Calculated properties

NaHg₂ (P6/mmm, No. 191), (101̄0) slab, d_slab = 17.9 Å by GGA-PBE -> mean nearest-neighbour distance 3.142 Å, geometric slab thickness excluding atomic radii 17.00 Å, minimum nearest-neighbour distance 3.003 Å